hexagonal YCu$_{2}$Al$_{3}$ (P6/mmm) | HSE06 | average volume per atom: 16.7 Å³/atom